Computed values

According to harmonic transition-state theory on rev-vdW-DF2, the reaction WO2Cl2* → WOCl2* + O* on W(110) (remark: this method missed its lab check on barriers; the saddle has no imaginary mode on a rigid slab; it probably has a faster way to split; further bonds break past the saddle) has a log10 of the backward rate constant in s⁻¹ (300 °C, per site at unit coverages) of 4.6 and a log10 of the reaction probability per collision from the gas (300 °C) of 0.0. According to HSE06 on r2SCAN+rVV10 geometries, zinc blende AlN with Mg on 33.3% of the cation sites and V on 16.7% of the cation sites (stress-free, one quasi-random Al24Mg16V8N48 cell) (remark: not checked against measurements) has an energy relative to the wurtzite phase of 45.4 meV per formula unit. According to transition-state theory on rev-vdW-DF2//r2SCAN+rVV10, the reaction [C2H3O2]* + Mo(cht)(CO)3 → [C2H3O2]Mo(cht)(CO)2* + CO (Mo(cht)(CO)3 = tricarbonyl(cycloheptatriene)molybdenum) at a full inhibitor layer of acetic acid (bound by AcOH + NH2* → C2H3O2* + NH3; 4.3 per nm²), less one molecule per cell, on amorphous Si3N4 with 4.3 NH2 and 4.3 NH per nm² (1.16 nm² cell, gas at 10 Pa) (remark: not checked against measurements; an unconfirmed saddle; its edge-sharing tetrahedra may be unusually reactive; one patch of a glass that a learned potential made; the separated products may be too high; the slab has a lower form; with estimated vibrations) has a log10 of the net rate per site in s⁻¹, ignoring competing reactions (150 °C) of -13.1, a log10 of the net rate per site in s⁻¹, ignoring competing reactions (250 °C) of -10.9 and a log10 of the net rate per site in s⁻¹, ignoring competing reactions (350 °C) of -9.3. At the DFT-HSE06 level, a Ga dangling bond back-bonded to three N atoms near the interface of Si3N4 on the polar faces of GaN (in the GaN, 0.6 Å away from interface 1 with Si3N4, gallium face (0001)) (remark: one site in one model; the defect moves or rebonds away from this site) shows a net spin moment (charge state -1) of 0.00 μB, a length of the Ga atom's shortest bond, to N (charge state -1) of 1.976 Å and an intrinsic atomic orbital (IAO) charge of the Ga atom (charge state -1) of 0.56 e. According to r2SCAN+rVV10, H-covered Ir(111) at a coverage of 1.3 H atoms/nm², starting from the clean surface (0.76 nm^2 surface supercell) (remark: this method missed its lab check on level shifts) has a work function of 5.62 eV and a change in work function from the unmodified surface of -0.03 eV. At the HSE06 on r2SCAN geometries level, an O atom (bonded to 2 In and 1 Ga; 2.81 Å from the defect) at interstitial H (charge -1; as H on metal; nearest metals Ga at 1.6 Å, In at 1.8 Å, Ga at 3.3 Å, In at 3.3 Å and In at 3.5 Å) in In-Ga-O in the amorphous phase (In:Ga at. ratio 1:1) (remark: such values missed their lab check; a learned potential made the glass; usually not the lowest form at this charge; includes a lasting rearrangement of the glass) shows a quadrupole coupling C_Q of ¹⁷O of 4.84 MHz. According to scalar-relativistic r2SCAN, the Si–Sc pair (neutral atoms, isolated) (pair energy minus the sum of the isolated-atom energies, lowest state found) (remark: not checked against measurements) has an interaction energy (0.45 Å apart) of 909.1 eV, an interaction energy (0.5 Å apart) of 675.5 eV, an interaction energy (0.6 Å apart) of 403.3 eV, an interaction energy (0.7 Å apart) of 262.8 eV, an interaction energy (0.8 Å apart) of 177.7 eV and an interaction energy (0.9 Å apart) of 117.2 eV. According to r2SCAN+rVV10, one CH4 molecule in amorphous SiO2 of low density (at one cell's bottleneck, in a ring of 9 Si and 9 O atoms, centred 2.6 Å from the nearest atom of the undisturbed glass, closest contact H to O 2.38 Å) (remark: not checked against measurements; the glass is a bond-switching model) has a barrier to permeation (highest point of the easiest path through the glass, relative to the free gas) of 0.19 eV, a barrier to diffusion (highest point of the easiest path through the glass, relative to the lowest site) of 0.49 eV and a zero-point correction to the barrier to permeation of 0.07 eV. According to r2SCAN-D4//rev-vdW-DF2, the sublimation 1/2 Ga2(OtBu)2(Me)2Cl2(s) → GaC5ClH12O(g) (molecular crystal, space group P21/c, Z = 2 in the primitive cell) (remark: the same calculation in rev-vdW-DF2 missed its lab check on differences between like compounds) has a static sublimation energy (no vibrations) of 161.5 kJ/mol and a sublimation enthalpy at 298 K (estimated as the static energy minus 2RT) of 156.6 kJ/mol. At the r2SCAN-D4//ωB97X-D3(BJ) level, the gas-phase dissociative ionization e⁻ + TaCl4(OiPr) → TaCl4 + OiPr⁺ (rearranged) + 2 e⁻ (remark: not checked against measurements) shows a thermochemical threshold energy at 0 K of 9.85 eV. According to DFT-r2SCAN, diffusion of the Al vacancy along the (112)[1-10] symmetric tilt grain boundary in θ-CuAl2 (remark: not checked against measurements) has a segregation energy from the same defect in bulk CuAl2 (negative if bound) of -1.24 eV. At the LDA + Landauer transport level, the Σ59 (7-13)[11-2] symmetric tilt grain boundary in CsCl-type RuAl (remark: the same calculation in r2SCAN missed its lab check on pure metals' clean boundaries; its magnetic state is unsure) shows a specific resistance of 1.00 fΩ m², a mean electron reflection probability of 57.2 % and a Landauer conductance per area of 0.5715 ×10¹⁵ S/m². According to r2SCAN+rVV10, Al:ZrO2 in the antipolar Pbca phase, 6.25 cation% Al, with compensating V_O on 1.56% of O sites (lattice-matched to the polar phase's (001) plane under -3% biaxial strain, own minimum-energy orientation, cation disorder from a single Zr30Al2O63 SQS) has a mean Bader charge of Al of 2.59 e, a mean Bader charge of Zr of 2.68 e and a mean Bader charge of O of -1.36 e. According to RPBE on r2SCAN+rVV10 geometries, single Zn atom on S-deficient freestanding monolayer 1H-MoS2, two neighbouring S atoms removed from the top surface (remark: not checked against measurements; assumes that the spin changes freely) has a barrier to pass through the sheet from where it lands (from above) of 3.60 eV and a barrier to pass through the sheet from where it lands (from below) of 3.44 eV. At the DD-PBE0 on HSE06 geometries level, Fe at an interstitial site in monoclinic HfO2 (charge +1, spin 3/2, about Ci symmetry, nucleus: Hf with 7 O at 2.03 to 2.26 Å, 4.68 Å from the atom with the most spin, mean of 2 alike) (remark: hardly checked against measurements for such a metal; the isotropic part lacks core polarization) shows an isotropic ¹⁷⁷Hf hyperfine coupling a of 0.78 MHz and an axial ¹⁷⁷Hf hyperfine coupling b (A∥ = a + 2b) of 0.13 MHz. According to CCSD(T)//ωB97X-D3(BJ), the formation of the CHF2CHF⁺/F⁻ ion pair in electron collisions with free CHF2CHF2 molecules (parent molecule: 1,1,2,2-tetrafluoroethane) (remark: not checked against measurements) has a thermochemical threshold energy at 0 K of 11.01 eV. According to PBE0-D3(BJ)/SMD//B3LYP-D4, the aqueous-phase H2O2/NH3 oxidation of the Si–Si bond in a SiH(SiH3)2-SiH3 cluster representing silicon (3 additional explicit water molecules, 1 M preassociated etchant, stepwise oxidation) (remark: this method missed its lab check) has a Gibbs energy barrier at 25 °C (largest rise from the reactants or any minimum reached first) of 77.0 kJ/mol and a log10 of the Eyring rate per bond in s⁻¹ (25 °C, 1 mol/L of preassociated etchant) of -0.7. At the HSE06 (partly with r2SCAN force constants) + Boltzmann transport (3- and 4-phonon and isotope scattering) level, zinc-blende ZnTe (remark: well above measurements, though those samples conduct poorly) shows a lattice thermal conductivity at 300 K (free paths limited by boundaries to 20 nm) of 2.94 W/(m K), a lattice thermal conductivity at 300 K (free paths limited by boundaries to 100 nm) of 6.39 W/(m K) and a lattice thermal conductivity at 300 K (free paths limited by boundaries to 1000 nm) of 12.6 W/(m K). At the r2SCAN-D4/SMD//B3LYP-D4 level, the aqueous Ge–Si oxidation reaction between HOCl and the GeH2(SiH3)–SiH3 molecular cluster model of SiGe (3 additional explicit water molecules, 1 M etchant, single-step oxidation) (remark: this method missed its lab check; the change with temperature is unreliable; ωB97M-V's barriers for Ge and SiGe are far above those from measured etch rates) shows a log10 of the Eyring rate per bond in s⁻¹ (80 °C, 1 mol/L of etchant) of 1.5. According to DFT-r2SCAN, a pair made of N at the O position and N at the O position in monoclinic ZrO2 (charge +4, at a 3-fold site of O, C1 symmetry, atom: the other of the defect's two N, with 1 N and 2 Zr as neighbours) has a single-atom (Einstein) wavenumber (stiffest axis, with all other atoms held) of 1604 cm-1, a single-atom (Einstein) wavenumber (middle axis, with all other atoms held) of 372 cm-1 and a single-atom (Einstein) wavenumber (softest axis, with all other atoms held) of 308 cm-1. At the ωB97M-V//r2SCAN+rVV10 level, the reaction Mo(CO)6 → Mo(CO)5* + CO at a full inhibitor layer of hexafluoroacetylacetone (enol) (bound by Hhfac + OH* → C5HO2F6* + H2O; 2.7 per nm²), less one molecule per cell, on a-Al2O3 with a surface OH coverage of 7.2 per nm² (simulation cell cross-section 1.11 nm²) (remark: not checked against measurements; one patch of a glass that a learned potential made; the slab has a lower form) shows a reaction energy (from the separated reactants to the adsorbed products) of 0.76 eV and a reaction energy (from the separated reactants to the separated products) of 0.66 eV. According to DFT-r2SCAN, a Ga atom (neighbours O at 1.83, 1.87, 1.89 and 1.96 Å; nearest metal Zn at 2.76 Å; 1.63 Å from the defect) at an O vacancy (charge +1; the missing O was bonded to 3 Ga; nearest metals Ga at 1.6 Å, Ga at 1.8 Å, Ga at 1.9 Å, Ga at 3.3 Å and Zn at 3.5 Å) in amorphous Ga-Zn oxide (Ga:Zn = 2:1) (remark: a learned potential made the glass; it may ionize in a larger cell; this form is never the stable one in HSE06) has a net s spin on the atom (in its PAW sphere) of 0.024 electrons, a net p spin on the atom (in its PAW sphere) of 0.024 electrons and a net d spin on the atom (in its PAW sphere) of 0.008 electrons. According to rev-vdW-DF2//r2SCAN+rVV10, the reaction Al (adatom) + Ga (top layer) → Al (top layer) + Ga (adatom) (an adatom's exchange into the top layer) on clean GaSb(110) (1.58 nm² cell) (remark: not checked against measurements) has a reaction energy of -0.37 eV. At the r2SCAN-D4/SMD//B3LYP-D4 with 12 explicit outer waters level, the reaction [B(OH)3] + C2H5NO2 ⇌ [B(C2H4NO2)(OH)2] + H2O in aqueous solution (ligand, in any protonation state: glycinate) (remark: not checked against measurements, and ωB97M-V/SMD's mean absolute error on binding constants is 1.8 log units) shows a log10 of the equilibrium constant at 25 °C of -4.6. According to DFT-HSE06, As at the Ti position in TiZrPb2O6 (space group R3m, #160) (remark: this method missed its lab check) has a highest stable charge of 1 e and a lowest stable charge of -1 e. At the DFT-HSE06 level, two H trapped at one O vacancy in amorphous In–Ga–Zn–O with an In:Ga:Zn cation ratio of 2:1:2 (7 sampled electron trap sites, EF at the CBM) (remark: a learned potential made the glass; not checked against measurements) shows a share of sites whose stable charge is +2 of 100 %. According to r2SCAN+rVV10, one H2O molecule in amorphous SiBCN with 8 at.% H (Si28B24N54C8H10 model) (at rest in the lowest-energy site of one cell, centered 1.89 Å from the nearest atom of the pristine glass, shortest contact O–B 1.59 Å) (remark: the glass is a bond-switching model; for the intact gas, which may also react with the glass) has a harmonic wavenumber of the guest with the glass held still (highest mode) of 3100 cm-1, a harmonic wavenumber of the guest with the glass held still (2nd highest mode) of 2850 cm-1, a harmonic wavenumber of the guest with the glass held still (3rd highest mode) of 1610 cm-1, a harmonic wavenumber of the guest with the glass held still (4th highest mode) of 1120 cm-1, a harmonic wavenumber of the guest with the glass held still (5th highest mode) of 990 cm-1 and a harmonic wavenumber of the guest with the glass held still (6th highest mode) of 800 cm-1. At the DFT-r2SCAN level, C (space group Fd-3m, #227) (fully relaxed (111)[-1-12] shear deformation) shows a strain normal to the plane (at 21% shear strain) of 2.6 %, a strain normal to the plane (at 24.5% shear strain) of 3.8 %, a strain normal to the plane (at 26.2% shear strain) of 4.9 %, a strain normal to the plane (at 27.1% shear strain) of 5.3 % and a strain normal to the plane (at 27.6% shear strain) of 5.6 %. According to DFT-r2SCAN, Pt at the Ti position in cubic TiC (remark: not checked against measurements) has an isotropic principal value of the elastic dipole (positive if it expands the crystal) of 1.6 eV. According to HSE06+D3(BJ)//r2SCAN+rVV10, a 4-atom W cluster on bare Si(100), with buckled dimers (p(2×2)) (unreacted with the surface) (remark: the same calculation in r2SCAN+rVV10 missed its lab check; an atom lies within the surface; a much lower form may have been missed; rests on an intact structure that is metastable against reacting with the surface; the flat form isn't level) has an energy of the heaped or upright form less the flat-lying form of 1.03 eV. At the optB88-vdW//rev-vdW-DF2 level, cleavage of hydrogen from surface-bound Si2H6, with SiH3SiH2 and H both staying adsorbed, on tetragonal MoSi2(112) terminated by silicon (remark: not checked against measurements) shows a reaction energy (each species adsorbed separately) of -1.14 eV. According to ωB97X-D3(BJ), the transition state for formation of SiH3SiHCl2 and HCl from SiHCl3 and SiH4 by homogeneous vapor-phase silylation (on the singlet potential energy surface) has a magnitude of the imaginary frequency of 961 cm-1, a Si-H distance (additional bond between the two reactants) of 1.68 Å, a Si-H Mayer bond order (additional bond between the two reactants) of 0.30 and a total Hirshfeld charge on the first reactant's atoms of -0.18 e.